formula	space group	functional	remark	energy of mixing from SiAsS and SnAsS in the P-1 structure [meV/atom]
SnSi₃As₄S₄	P1, no. 1	r²SCAN+D3(BJ)	doubtful: the cell and its end members may not have kept one structure	11.62